Calculated properties

With r2SCAN+rVV10, we obtain for triclinic SbCNS3F6 (#2) an electrons per atom (filled shells, Sb 5s) of 0.6, a band centre from the valence band top (filled shells, Sb 5s) of -9.58 eV, an electrons per atom (filled shells, Sb 5p) of 0.8, a band centre from the valence band top (filled shells, Sb 5p) of -6.42 eV, an electrons per atom (filled shells, C 2p) of 2.1 and a band centre from the valence band top (filled shells, C 2p) of -6.57 eV.
With r2SCAN+rVV10, we obtain for monoclinic Bi4Sr5Ba (#12) an electrons per atom (filled shells, Ba 5p) of 6.0, a band centre from the Fermi level (filled shells, Ba 5p) of -14.51 eV, an electrons per atom (filled shells, Bi 6s) of 1.8, a band centre from the Fermi level (filled shells, Bi 6s) of -10.59 eV, an electrons per atom (filled shells, Bi 6p) of 4.9 and a band centre from the Fermi level (filled shells, Bi 6p) of -2.07 eV.
With r2SCAN meta-GGA, we obtain for IrPtAg (P4/nmm) an electrons per atom (filled shells, Ir 5d) of 7.8, a band centre from the Fermi level (filled shells, Ir 5d) of -3.88 eV, an electrons per atom (filled shells, Pt 5d) of 9.0, a band centre from the Fermi level (filled shells, Pt 5d) of -3.36 eV, an electrons per atom (filled shells, Ag 4d) of 9.9 and a band centre from the Fermi level (filled shells, Ag 4d) of -4.59 eV.
Calculations on trigonal Hf8C3N3S2 (#164) with r2SCAN meta-GGA yield an electrons per atom (filled shells, S 3p) of 4.5 and a band centre from the Fermi level (filled shells, S 3p) of -5.88 eV.
Calculations on orthorhombic SnAu14Mg (#38) with r2SCAN meta-GGA yield an electrons per atom (filled shells, Au 5d) of 9.8, a band centre from the Fermi level (filled shells, Au 5d) of -4.37 eV, an electrons per atom (filled shells, Sn 5s) of 1.7, a band centre from the Fermi level (filled shells, Sn 5s) of -7.67 eV, an electrons per atom (filled shells, Sn 5p) of 3.1 and a band centre from the Fermi level (filled shells, Sn 5p) of -4.25 eV.
Calculations on AcPd2F8 (Immm) with r2SCAN meta-GGA yield an electrons per atom (filled shells, F 2p) of 5.5 and a band centre from the Fermi level (filled shells, F 2p) of -4.08 eV.
With r2SCAN meta-GGA, we obtain for tetragonal Ga9CoCe2Ge2 (#129) an electrons per atom (filled shells, Ce 5d) of 2.4, a band centre from the Fermi level (filled shells, Ce 5d) of -2.93 eV, an electrons per atom (filled shells, Ce 4f) of 1.1, a band centre from the Fermi level (filled shells, Ce 4f) of -0.50 eV, an electrons per atom (filled shells, Co 3d) of 8.0 and a band centre from the Fermi level (filled shells, Co 3d) of -1.60 eV.
Calculations on orthorhombic InIr6Sc5 (#71) with r2SCAN meta-GGA yield an electrons per atom (filled shells, In 5p) of 2.4 and a band centre from the Fermi level (filled shells, In 5p) of -4.13 eV.
With r2SCAN+rVV10, we obtain for monoclinic SnThLi2Se4 (#10) an electrons per atom (filled shells, Se 4p) of 4.7 and a band centre from the valence band top (filled shells, Se 4p) of -2.82 eV.
Calculations on rhombohedral Mn3NiNa3S8 (#166) with r2SCAN meta-GGA yield an electrons per atom (filled shells, Ni 3d) of 8.5, a band centre from the Fermi level (filled shells, Ni 3d) of -2.75 eV, an electrons per atom (filled shells, Mn 3d) of 5.2, a band centre from the Fermi level (filled shells, Mn 3d) of -3.60 eV, an electrons per atom (filled shells, S 3p) of 4.8 and a band centre from the Fermi level (filled shells, S 3p) of -3.36 eV.
With r2SCAN meta-GGA, we obtain for orthorhombic Ta2Bi2PbO9 (#63) an electrons per atom (filled shells, Pb 6s) of 1.9, a band centre from the valence band top (filled shells, Pb 6s) of -5.19 eV, an electrons per atom (filled shells, Pb 6p) of 0.8, a band centre from the valence band top (filled shells, Pb 6p) of -3.56 eV, an electrons per atom (filled shells, Bi 6s) of 1.8 and a band centre from the valence band top (filled shells, Bi 6s) of -8.52 eV.
With r2SCAN+rVV10, we obtain for monoclinic NbHgI6 (#12) an electrons per atom (filled shells, Hg 5d) of 10, a band centre from the valence band top (filled shells, Hg 5d) of -6.35 eV, an electrons per atom (filled shells, Nb 4d) of 3.9, a band centre from the valence band top (filled shells, Nb 4d) of -2.52 eV, an electrons per atom (filled shells, I 5p) of 5.2 and a band centre from the valence band top (filled shells, I 5p) of -1.96 eV.
With r2SCAN meta-GGA, we obtain for orthorhombic Ni5Co2Cr (#55) an electrons per atom (filled shells, Cr 3d) of 5.1, a band centre from the Fermi level (filled shells, Cr 3d) of -2.83 eV, an electrons per atom (filled shells, Co 3d) of 7.7, a band centre from the Fermi level (filled shells, Co 3d) of -3.05 eV, an electrons per atom (filled shells, Ni 3d) of 8.8 and a band centre from the Fermi level (filled shells, Ni 3d) of -2.38 eV.
With r2SCAN meta-GGA, we obtain for hexagonal Sn3Y10Te3 (#189) an electrons per atom (filled shells, Te 5s) of 1.6, a band centre from the Fermi level (filled shells, Te 5s) of -12.80 eV, an electrons per atom (filled shells, Te 5p) of 4.3 and a band centre from the Fermi level (filled shells, Te 5p) of -4.64 eV.
Calculations on La3Sc2Se7 (C2/m) with r2SCAN+rVV10 yield an electrons per atom (filled shells, La 5d) of 1.8, an electrons per atom (filled shells, La 4f) of 0.2, a band centre from the Fermi level (filled shells, La 4f) of -2.98 eV, an electrons per atom (filled shells, Sc 3d) of 1.7, an electrons per atom (filled shells, Se 4p) of 4.6 and a band centre from the Fermi level (filled shells, Se 4p) of -3.84 eV.
With r2SCAN+rVV10, we obtain for triclinic CoLa6I10 (#2) an electrons per atom (filled shells, La 5d) of 2.0, a band centre from the valence band top (filled shells, La 5d) of -2.71 eV, an electrons per atom (filled shells, La 4f) of 0.2, a band centre from the valence band top (filled shells, La 4f) of -2.34 eV, an electrons per atom (filled shells, Co 3d) of 7.7 and a band centre from the valence band top (filled shells, Co 3d) of -1.90 eV.